Simulation summary

We ran r2SCAN shifted to the HSE06 gap on trigonal Y2H2TeSe in No. 164 and found that its ordinary refractive index at 589 nm is 3.13 and its c-axis refractive index at 589 nm is 3.20.